Computed values

We ran DFT-PBEsol on Ru substituting for Co at the Σ9 (221)[1-10] symmetric tilt grain boundary of fluorite CoSi2 (areal solute density 0.79 atoms/nm²) (remark: not checked against measurements) and found that its segregation energy from the same sort of site in bulk CoSi2 (negative if bound) (most stable site) is -0.78 eV.